PBE-D3 run on SiGeO4 with the CAN topology and 12 –CF2– linkages finished: static permittivity = 3.91, binding of H2O = 28.1 kJ/mol, density = 2.56 g/cm³
r2SCAN+rVV10 run on TlSrOBr (P2_1/m, no. 11) finished: net moment = 0.00 μB per atom